DFT results

Mn3Cr3Nb2O16 (P1)
functional: r2SCAN+U
electron mass (along b): 2.6 m_e
electron mass (at 2° from the normal to the bc plane): 10 m_e

YSc5Se6 (C2/m)
functional: r2SCAN meta-GGA
states at the Fermi level per eV per atom of its element (Y 4d): 0.74
states at the Fermi level per eV per atom of its element (Sc 3d): 1.06
states at the Fermi level per eV per atom of its element (Se 4p): 0.068

CePS (Pnma)
functional: r2SCAN meta-GGA
magnetisation: 0.17 T
spin polarisation at Fermi level: 79 %

PbNiOsO6 (P312)
functional: r2SCAN+U
nearest neighbours (Os–O): 1.86 Å
nearest neighbours (Ni–O): 2.02 Å
nearest neighbours (Pb–O): 2.46 Å

TiN (titanium mononitride) (R3m)
functional: r2SCAN meta-GGA
shear modulus: 196 GPa
Young's modulus: 480 GPa
Poisson ratio: 0.22
density: 5.35 g/cm³
hydrostatic bulk modulus: 288 GPa
universal anisotropy index: 0.17
expt.: TiN (Fm-3m): shear modulus 210 GPa (polycrystal, 298 K), Young's modulus 440 GPa, Poisson's ratio 0.19 (polycrystal, 298 K), bulk modulus 270 GPa (polycrystal, 298 K); TiN (cubic, Fm-3m): density 5.4 g/cm³ (293 K)

Ca2AgBi (P4/mmm)
functional: HSE06 hybrid DFT
calculated band gap with spin-orbit coupling: 0.00 eV

SrPt2SnBi (P21/m)
functional: r2SCAN+rVV10
mean Bader charge (Sr): 1.45 e
mean Bader charge (Pt): -1.16 e
mean Bader charge (Sn): 0.65 e
mean Bader charge (Bi): 0.21 e

La2ZnCoO6 (R-3)
functional: r2SCAN+U
distance to the next valence band of its spin: 0.02 eV